Calculated properties

| compound | space group | case | theory | remark | result |
|---|---|---|---|---|---|
| KBiSeTe | No. 160 | - | PBEsol | - | V/N 32.8 Å^3/atom |
| CaMgS2 | P4/mmm | - | PBEsol | - | V/N 20.1 Å^3/atom |
| Hg$_{2}$Zn$_{3}$S$_{2}$Te$_{3}$ | No. 160 | ε$_{biax}$ = -1% in the (10$\bar{1}$0) plane | r²SCAN | - | a-axis lattice constant 4.282 Å; unit-cell parameter c 51.83 Å; ρ$_{calc}$ 6.388 g/cc; mean nearest-neighbour distance 2.495 Å; shortest Te–X distance (X in the first shell) 2.615 Å; longest Te bond length in the first coordination shell 2.794 Å |
| MoRu$_{4}$Al$_{3}$ | No. 123 | - | PBEsol | - | bulk modulus B 245 GPa |
| CaScCu$_{2}$Al$_{2}$ | No. 164 | - | SevenNet-0 (machine-learned potential) | - | G$_{VRH}$ 24.63 GPa; polycrystalline Young's modulus (Hill) 65.05 GPa; elastic constant C$_{11}$ 122.3 GPa; elastic constant C$_{12}$ 65.17 GPa; elastic constant C$_{13}$ 33.38 GPa; elastic constant C$_{33}$ 70.79 GPa |
| LaAgPdAu | Pmmm | - | PBEsol | - | Hill-averaged Poisson ratio 0.433; aggregate compressional wave velocity V$_{P}$ 3.204 km/s; v$_{t}$ (polycrystal) 1.103 km/s; Debye temperature (elastic) 136.9 K |
| CuRhPt$_{2}$Al$_{4}$ | No. 99 | - | r²SCAN | - | density of states N(E) averaged over approximately E$_{F}$ ± 0.2 eV 0.334 states/eV per atom |
| NaLiZnTe$_{2}$ | No. 156 | - | PBEsol | doubtful | average ε$_{∞}$ 7.015; directionally averaged long-wavelength refractive index 2.649 |
| IrRh$_{2}$Al$_{3}$ | No. 123 | - | WC | - | computed bandgap 0.00 eV |
| YScAg$_{3}$ | No. 63 | - | r²SCAN | - | mean Y–neighbor distance (14 nearest neighbors) 3.226 Å |
| Sc$_{2}$InGaN$_{4}$ | No. 65 | - | PBEsol | - | V/N 11.1 Å^3/atom |
| Nb$_{2}$VC$_{3}$ | No. 164 | - | PET-OMAD-S (machine-learned potential) | without LO-TO splitting | highest Γ-point phonon frequency 651 cm⁻¹ |
| CdCl3 | C2 | - | HSE06 | - | computed bandgap 4.27 eV |
| Cu$_{2}$InScO$_{4}$ | No. 12 | - | PBEsol | - | computed bandgap 1.15 eV |
| Ta$_{3}$Rh$_{5}$ | No. 38 | - | HSE06 | doubtful: the average over energy may be far from the value at the Fermi level itself, and can even change the other way | density of states N(E) averaged over approximately E$_{F}$ ± 0.2 eV 0.552 states/eV per atom |
| Ti$_{2}$AuB$_{2}$ | No. 65 | - | HSE06 | - | computed bandgap 0.00 eV |